DFT results

Calculations on the Sb-vacancy pair (Sb_Si–V_Si) in diamond cubic Si (charge 0, spin 1/2, about Cs symmetry, nucleus: Si with 3 Si at 2.34 to 2.35 Å and 1 Sb at 2.59 Å, 6.02 Å from the atom with the most spin) with r2SCAN on HSE06 geometries (remark: the ground state is unsure; the isotropic part lacks core polarization) yield a Si-29 contact hyperfine constant of -20.9 MHz and an anisotropic ²⁹Si hyperfine constant b (A∥ = a + 2b) of -5.35 MHz.